{"compound": "NbMo", "space_group": "Cmmm", "method": "r2SCAN+SOC", "DOS within ~0.2 eV of EF [states/eV per atom]": 0.604, "avg. Fermi velocity vF [10⁵ m/s]": 7.775, "total energy with respect to the R-3m structure [meV per atom]": -353.0}
{"compound": "Ti2WMoSi4", "space_group": "Pm", "method": "WC", "DOS within ~0.2 eV of EF [states/eV per atom]": 0.548}